Calculations on monoclinic Mg3IrSi3 (space group C2/m, no. 12) with r2SCAN meta-GGA yield a states at Fermi level with spin-orbit coupling of 0.27 per eV per atom and a cohesive energy with spin-orbit coupling of 3.99 eV/atom.

With r2SCAN meta-GGA, we obtain for TmCuPb (space group P63mc) a states at Fermi level with spin-orbit coupling of 0.12 per eV per atom.

With r2SCAN meta-GGA, we obtain for tetragonal Fe2IrPd (space group P4/mmm, no. 123) a states at Fermi level with spin-orbit coupling of 0.65 per eV per atom.

With r2SCAN meta-GGA, we obtain for orthorhombic Sc5Rh6Au (space group Immm, no. 71) a states at Fermi level with spin-orbit coupling of 0.34 per eV per atom.

Calculations on triclinic Nb4Ru5Ir (space group P-1, no. 2) with r2SCAN meta-GGA yield a states at Fermi level with spin-orbit coupling of 0.58 per eV per atom and a cohesive energy with spin-orbit coupling of 6.53 eV/atom.

With r2SCAN meta-GGA, we obtain for tetragonal In3Sn4 (space group I4/mmm, no. 139) a states at Fermi level with spin-orbit coupling of 0.48 per eV per atom.

With r2SCAN meta-GGA, we obtain for tetragonal HfAuGa2 (space group P4/mmm, no. 123) a states at Fermi level with spin-orbit coupling of 0.32 per eV per atom.

With r2SCAN meta-GGA, we obtain for orthorhombic Mg5Rh6Sn (space group Cmmm, no. 65) a states at Fermi level with spin-orbit coupling of 0.35 per eV per atom.

Calculations on Ta5Nb4Al (space group C2/m) with r2SCAN meta-GGA yield a states at Fermi level with spin-orbit coupling of 0.99 per eV per atom and a cohesive energy with spin-orbit coupling of 6.72 eV/atom.

With r2SCAN meta-GGA, we obtain for tetragonal CaRhSb2 (space group P4/nmm, no. 129) a states at Fermi level with spin-orbit coupling of 0.58 per eV per atom.

With r2SCAN meta-GGA, we obtain for orthorhombic V12Pt3Al (space group Pmmm, no. 47) a states at Fermi level with spin-orbit coupling of 0.97 per eV per atom and a cohesive energy with spin-orbit coupling of 5.11 eV/atom.

Calculations on tetragonal LaIrAl5 (space group P4/mmm, no. 123) with r2SCAN meta-GGA yield a states at Fermi level with spin-orbit coupling of 0.23 per eV per atom and a cohesive energy with spin-orbit coupling of 4.65 eV/atom.

Calculations on orthorhombic ScSn2 (space group Cmmm, no. 65) with r2SCAN meta-GGA yield a states at Fermi level with spin-orbit coupling of 0.39 per eV per atom.

With r2SCAN meta-GGA, we obtain for PtCu (space group P4/mmm) a states at Fermi level with spin-orbit coupling of 0.76 per eV per atom and a cohesive energy with spin-orbit coupling of 4.66 eV/atom.

With r2SCAN meta-GGA, we obtain for Sr2AuIn6 (space group P-3m1) a states at Fermi level with spin-orbit coupling of 0.46 per eV per atom.

Calculations on tetragonal Au4InBiSb2 (space group I4/mmm, no. 139) with r2SCAN meta-GGA yield a states at Fermi level with spin-orbit coupling of 0.50 per eV per atom.